We ran HSE06+rVV10 on r2SCAN+rVV10 geometries on isolated Pt atom on a suspended pristine 1H-MoTe2 monolayer (remark: the same calculation in r2SCAN+rVV10 missed its lab check) and found that its binding energy at the most stable site, relative to the free atom (positive = bound) is 4.39 eV and its energy at the top of the pass-through barrier, relative to the atom far from the sheet is -2.52 eV.
When single Hf adatom on suspended monolayer 1H (trigonal prismatic) MoS2 with one Mo site occupied by Nb is calculated with HSE06+rVV10 on r2SCAN+rVV10 geometries (remark: the same calculation in r2SCAN+rVV10 missed its lab check; a lower state that displaces an atom of the sheet isn't counted), the binding energy at the most stable site, relative to the free atom (positive = bound) is 4.47 eV and the energy relative to an adatom on the pristine sheet at its deepest site is -1.84 eV.